When TlCoO2 (Pna2_1, #33) is calculated with PBE+U, the formation energy is -1.06 eV/atom.

We ran PET-OMAD-S (machine-learned potential) on Hf2TiN3 (C2/m, #12) (-2% strain applied along the [001] axis) and found that its energy relative to the unstrained cell is 4.693 meV/atom and its uniaxial stress, positive in tension is -7.055 GPa.

When Y2ScInN4 (Cm) (-2% biaxial strain in the (001) plane) is calculated with DFT (r2SCAN), the lowest optical phonon at the zone centre (negative if imaginary) is 118.6 cm⁻¹, the mean electronic relative permittivity is 8.166 and the long-wavelength refractive index (mean over directions) is 2.858.

When tantalum arsenide (I4_1md, #109) (biaxially strained by -1.5% in the (001) plane) is calculated with SevenNet-0+D3(BJ) (machine-learned potential), the volume is 16.9 Å³/atom.

When Sb (Pm-3m) is calculated with DFT (LDA) (remark: doubtful), the density of states within about 0.4 eV of the Fermi level is 0.504 states/eV per atom.

When KH2PO3Te (Cm) (-1.2% uniaxial strain along [010]) is calculated with DFT (r2SCAN), the longest distance from H to its first shell of neighbours is 1.022 Å and the mean transverse strain is 0.451 %.

We ran DFT (LDA) on NaIn (Pm-3m, #221) and found that its density of states within about 0.2 eV of the Fermi level is 0.522 states/eV per atom and its mean Fermi velocity is 10.63 10⁵ m/s.

When tetragonal barium peroxide is calculated with DFT (LDA), the calculated smallest direct gap is 2.050 eV.

We ran PBEsol+D3(BJ) on tin ditelluride (P6_3mc, #186) (remark: doubtful) and found that its density of states within about 0.2 eV of the Fermi level is 0.513 states/eV per atom.

We ran PET-OMat-S (machine-learned potential) on Ir7Ni (C2/m, #12) (biaxially strained by -1.2% in the (100) plane) and found that its volume is 13.9 Å³/atom.

When ZrTiCo2Sb2 (P-4m2, #115) is calculated with DFT-PBEsol, the bulk modulus is 152 GPa.

We ran PET-OMat-S (machine-learned potential) on C14 ZrMn2 (P63/mmc) (+0.75% uniaxial strain along [11-20]) and found that its volume is 14.4 Å³/atom.